Calculated properties

With PET-OMat-S (machine-learned potential), we obtain for Fe₇Al (Fm3̄m, no. 225) a lowest zone-center optical phonon frequency (negative if imaginary) of 130.4 cm⁻¹. Calculations on wurtzite HgTe (on the lattice of CdTe) with PBEsol yield a lowest zone-center optical phonon frequency (negative if imaginary) of 15.85 cm⁻¹. Calculations on Cr₆SnP (Pm3̄, no. 200) with SevenNet-l3i5 (machine-learned potential) yield a lowest zone-center optical phonon frequency (negative if imaginary) of 163.3 cm⁻¹. Calculations on K₃SbO₄ (P4̄3n, no. 218) with MACE-MPA-0 (machine-learned potential) yield a lowest zone-center optical phonon frequency (negative if imaginary) of -39.14 cm⁻¹. With MACE-MPA-0 (machine-learned potential), we obtain for Cr₂NiB₂ (Immm, no. 71) a lowest zone-center optical phonon frequency (negative if imaginary) of 172.8 cm⁻¹. With MACE-MPA-0 (machine-learned potential), we obtain for Ca₂PbBiO₆ (R3, no. 146) a lowest zone-center optical phonon frequency (negative if imaginary) of 120.4 cm⁻¹. With r2SCAN, we obtain for UCoGa₅ (P4/mmm, no. 123) (+1% uniaxial strain along [001]) a lowest zone-center optical phonon frequency (negative if imaginary) of 104.2 cm⁻¹. With PET-MAD-S 1.6 (machine-learned potential), we obtain for Ti6AlGa2N3 (C2/m) a lowest zone-center optical phonon frequency (negative if imaginary) of 124.0 cm⁻¹. Calculations on C₄Cl₃CoO₄Ge (R3, no. 146) with PET-OMat-S+D3(BJ) (machine-learned potential) yield a lowest zone-center optical phonon frequency (negative if imaginary) of 51.73 cm⁻¹. With PET-OMat-S (machine-learned potential), we obtain for NbIr₂ (Fd3̄m, no. 227) a lowest zone-center optical phonon frequency (negative if imaginary) of -99.54 cm⁻¹. Calculations on PbHg2ZnTe4 (I-4) with MACE-MPA-0 (machine-learned potential) yield a lowest zone-center optical phonon frequency (negative if imaginary) of 18.84 cm⁻¹. Calculations on Ni₃Au₂Ga₂ (R3̄m, no. 166) with PBEsol yield a lowest zone-center optical phonon frequency (negative if imaginary) of 78.05 cm⁻¹. With vdW-DF-C09, we obtain for C2H3P (Cmc21) a lowest zone-center optical phonon frequency (negative if imaginary) of 85.64 cm⁻¹. With PET-OMAD-S (machine-learned potential), we obtain for CuGa₂Te₄ (I4̄2m, no. 121) (started as Fmm2) a lowest zone-center optical phonon frequency (negative if imaginary) of 59.81 cm⁻¹. With PET-OMat-S (machine-learned potential), we obtain for Y₄PdAl₃ (Pmm2, no. 25) a lowest zone-center optical phonon frequency (negative if imaginary) of 47.71 cm⁻¹. Calculations on TiIr₄Ge₃ (I4/mmm, no. 139) with PET-OMat-S (machine-learned potential) yield a lowest zone-center optical phonon frequency (negative if imaginary) of -62.41 cm⁻¹. With r2SCAN, we obtain for PuSi3 (Pm-3m) (remark: not the ground state; doubtful) a lowest zone-center optical phonon frequency (negative if imaginary) of 123.3 cm⁻¹. Calculations on BeGePSb (Cc) with PBEsol yield a lowest zone-center optical phonon frequency (negative if imaginary) of 81.58 cm⁻¹. With MACE-MPA-0 (machine-learned potential), we obtain for DyMoO₄ (I4₁/amd, no. 141) a lowest zone-center optical phonon frequency (negative if imaginary) of 52.63 cm⁻¹. With PET-OMAD-S (machine-learned potential), we obtain for TaW₅ (C2/m, no. 12) a lowest zone-center optical phonon frequency (negative if imaginary) of 129.4 cm⁻¹. Calculations on Sn4SSe2Te (P4/mmm) with MACE-MPA-0 (machine-learned potential) yield a lowest zone-center optical phonon frequency (negative if imaginary) of -94.72 cm⁻¹. Calculations on ZnHg₄Se₂Te₃ (C2/m, no. 12) with SevenNet-0 (machine-learned potential) yield a lowest zone-center optical phonon frequency (negative if imaginary) of -87.26 cm⁻¹. Calculations on TaAlRu (Pmma) with HSE06 yield a lowest zone-center optical phonon frequency (negative if imaginary) of 61.87 cm⁻¹. Calculations on LiAgCrO₄ (I4̄, no. 82) with MACE-MPA-0 (machine-learned potential) yield a lowest zone-center optical phonon frequency (negative if imaginary) of 67.22 cm⁻¹. Calculations on TlLiHgTe₂ (I4̄m2, no. 119) with LDA yield a lowest zone-center optical phonon frequency (negative if imaginary) of 23.08 cm⁻¹. Calculations on Sn₃Ge₅ (P4̄3m, no. 215) with r2SCAN yield a lowest zone-center optical phonon frequency (negative if imaginary) of 63.02 cm⁻¹. With HSE06+D3(BJ), we obtain for C₂H₃AuClN (P2₁/m, no. 11) (at 0.5 GPa) a lowest zone-center optical phonon frequency (negative if imaginary) of 26.17 cm⁻¹. Calculations on Cr₂MoCu₁₂ (I4/m, no. 87) with PET-OMat-S (machine-learned potential) yield a lowest zone-center optical phonon frequency (negative if imaginary) of 112.9 cm⁻¹. Calculations on La3Rh2CdGa2 (Amm2) with PET-OMAD-S (machine-learned potential) yield a lowest zone-center optical phonon frequency (negative if imaginary) of 25.12 cm⁻¹. With PET-OMat-S (machine-learned potential), we obtain for RbBaCl₃ (R3̄, no. 148) a lowest zone-center optical phonon frequency (negative if imaginary) of 49.16 cm⁻¹. Calculations on UBi2O6 (P-3m1) (+1.5% biaxial strain in the (0001) plane) with PBEsol yield a lowest zone-center optical phonon frequency (negative if imaginary) of 64.65 cm⁻¹, an average high-frequency dielectric constant of 7.809, a static refractive index n(0) averaged over directions of 2.795 and a birefringence n_∥ − n_⊥ relative to the optic axis of -0.052. With EAM (force field), we obtain for CoPd₇ (I4/mmm, no. 139) a lowest zone-center optical phonon frequency (negative if imaginary) of 98.62 cm⁻¹.